Computed values

[HISS] BaCuPS4(100) surface (I-4), d_slab = 6.8 Å: calculated band gap = 4.16 eV